| Formula | System | Functional | Remark | Hf 4f7/2 binding energy (referenced to the vacuum level of the adsorbate-free surface, calibrated to one measured line) [eV] |
|---|---|---|---|---|
| bare (-111) surface of monoclinic HfO2 | Hf atom (in C9H24HfN3; bonded to 3 N, and to 3 O of the surface) of the adsorbed product of the step Hf(NEtMe)4 → Hf(NEtMe)3* + NEtMe*, coverage 0.76 per nm² | PBEsol ΔSCF on r2SCAN+rVV10 geometries | its lab check passed, but had no case like this; its calibration, in a metal, may not carry over; the product may have lower forms; less sure for a transition metal in a compound | 20.86 |
| α-cristobalite SiO2(101) with 4.9 single silanols per nm² | Hf atom (in C6H20Hf2N3O3; bonded to 2 O and 3 N) of the adsorbed product of the step Hf-O-H* + Hf(NMe2)4 → Hf-O-Hf(NMe2)3* + HNMe2 (earlier: HfCl4 binds at O-H and loses Cl as HCl, then H2O replaces the grafted group's Cl with OH, releasing HCl (three times)), coverage 0.61 per nm² | HSE06 ΔSCF on r2SCAN+rVV10 geometries | its lab check passed, but had no case like this; its calibration, in a metal, may not carry over; the product may have lower forms; less sure for a transition metal in a compound | 20.72 |